Crystal  System  Theory  Remark  Bond length between adsorbate F and surface Cu [Å]  Perpendicular height above the outermost heavy atom of the adsorbate-free substrate [Å]
clean (111) surface of Cu2O  F atom (bonded to Cu of the surface; one of 2 alike) of reacted NF3 (split into NO (with O from the slab, with no bond to the surface) and 3 × F (on Cu)), surface concentration Γ = 0.81 nm⁻²  r2SCAN+rVV10  another termination may be more stable; the surface is metastable, as it has a lower form; includes a rearrangement of the slab; other products may be lower  1.78  1.0